Computed values

Within rev-vdW-DF2, HCl adsorbed on Cl-precovered (5.2 nm⁻²) Si-terminated NiSi2(111) (1.15 nm² cell) (remark: this method missed its lab check on clean surfaces) is found to have a surface binding energy of the adsorbate, Eb (negative if bound) of -0.34 eV and a weakening of adsorption relative to the clean surface (positive if weaker) of -0.14 eV.
Ru(Me-amd)2(CO)2 adsorbed on Ru(10-15) precovered with 17.7 Si per nm² (1.69 nm² cell, Me-amd: N,N'-dimethylacetamidinate) was studied in rev-vdW-DF2 (remark: this method missed its lab check on clean surfaces; the layer is metastable), where its surface binding energy of the adsorbate, Eb (negative if bound) equals -2.40 eV.
the cyclic adsorbate cyclo[CH2CH2CH2CH2CH2CH2CHCH] on an Ir(100) slab was studied in optB88-vdW//rev-vdW-DF2 (remark: the same calculation in rev-vdW-DF2 missed its lab check), where its surface binding energy of the adsorbate, Eb (negative if bound) equals -2.03 eV and its formation energy ΔEf with respect to gaseous CH4 and H2 equals 4.79 eV.
Within optB88-vdW//rev-vdW-DF2, the ScBr3/Al3Sc(111) adsorption system (Al/Sc-terminated, 8.6 CH3/nm² preadsorbed) (1.16 nm² cell) (remark: the same calculation in rev-vdW-DF2 missed its lab check on clean surfaces; the layer rearranges into a higher form than its reference, and a lower one may exist) is found to have a surface binding energy of the adsorbate, Eb (negative if bound) of -1.79 eV.